Simulation summary

| crystal | space group | case | method | remark | result | experiment |
|---|---|---|---|---|---|---|
| monoclinic Sn<sub>6</sub>SSe<sub>2</sub>Te<sub>3</sub> | C2/m, monoclinic | - | r²SCAN | - | ΔH<sub>f</sub> -0.32 eV atom⁻¹ | - |
| orthorhombic Ta<sub>3</sub>Pd | Cmmm, orthorhombic | - | SCAN | - | calculated band gap 0.00 eV | - |
| cubic NaBaCdBi | F-43m, cubic | - | LDA | doubtful | electron effective mass 0.79 m_e | - |
| trigonal CaH<sub>2</sub>S<sub>2</sub> | P-3m1, trigonal | - | r²SCAN+rVV10 | - | Voigt–Reuss–Hill shear modulus 10.93 GPa; VRH Young's modulus 27.96 GPa; elastic stiffness coefficient c<sub>11</sub> 44.61 GPa; elastic stiffness coefficient c<sub>12</sub> 24.15 GPa; elastic stiffness coefficient c<sub>13</sub> 9.61 GPa | - |
| orthorhombic KAsSe<sub>3</sub> | Immm, orthorhombic | - | MACE-MPA-0 (machine-learned potential) | doubtful: it relaxed to a cell whose proportions differ from the given one's by over 8%; without LO-TO splitting | top zone-centre optical mode 291 cm^-1 | - |
| zinc-blende SiGe | F-43m | - | PBEsol0 | - | calculated band gap 1.66 eV | Si0.5Ge0.5 (alloy, amorphous): optical gap = 1.43 eV (film, hydrogenated a-Si,Ge:H, about 50 at.% Ge, magnetron sputtered, Tauc plot) |
| tetragonal Ru<sub>3</sub>Ir<sub>4</sub> | I4/mmm, tetragonal | - | GGA-PBEsol | - | near-Fermi-level density of states (DOS, window half-width ≈ 0.2 eV) 0.912 states/eV per atom | - |
| cubic MnCo<sub>7</sub> | Fm-3m, cubic | ε<sub>biax</sub> = +2% in the (001) plane, all other strains zero | GGA-PBEsol | - | near-Fermi-level density of states (DOS, window half-width ≈ 0.2 eV) 1.466 states/eV per atom; spin polarization ratio near the Fermi energy -26.93 %; maximum atom-resolved spin moment 2.256 μB; magnetocrystalline anisotropy energy (positive for an easy axis) 0.011 meV/atom; magneto-crystalline anisotropy energy (MAE) per volume (positive values favour an easy axis) 0.164 MJ/m³; orbital moment m<sub>orb</sub> of the most strongly magnetic element 0.019 μB | - |
| trigonal TaNbPt<sub>4</sub> | P-3m1, trigonal | - | GGA-PBEsol | without LO-TO splitting | top zone-centre optical mode 295 cm^-1 | - |
| AsFCl2 | Cm | - | HSE06+D3(BJ) | - | electron effective mass 0.94 m_e | - |
| tetragonal BaAgPTe<sub>4</sub> | I-4, tetragonal | - | SevenNet-0 (machine-learned potential) | doubtful: it relaxed to a cell whose proportions differ from the given one's by over 8%; without LO-TO splitting | top zone-centre optical mode 286 cm^-1 | - |
| monoclinic Ru<sub>3</sub>Cu<sub>7</sub> | Cm, monoclinic | - | SevenNet-l3i5 (machine-learned potential) | - | min. optical phonon freq. at Γ (imag. as negative) 70.65 cm^-1 | - |
| Mo3As | Pm-3n | on the lattice of Cr3As | GGA-PBEsol | - | near-Fermi-level density of states (DOS, window half-width ≈ 0.2 eV) 0.462 states/eV per atom | - |
| orthorhombic Hf<sub>3</sub>SiO | Cmcm, orthorhombic | - | r²SCAN | - | mass per unit volume 12.18 g/cm^3; avg. NN distance r<sub>NN</sub> 2.351 Å; a-axis length 3.434 Å; cell length b 11.00 Å; c lattice constant 8.369 Å; average Hf-site bond length (2 nearest neighbors) 2.304 Å | - |
| triclinic C<sub>10</sub>H<sub>8</sub>Cl<sub>2</sub>CuI<sub>2</sub>N<sub>2</sub> | P-1, triclinic | +1.5% [100] uniaxial strain | r²SCAN | - | total magnetic moment per atom 0.04 μ_B/atom | - |
| tetragonal Co<sub>2</sub>CrS<sub>4</sub> | I-42m, tetragonal | - | rev-vdW-DF2 | - | cell volume per atom 18.2 A^3/atom | - |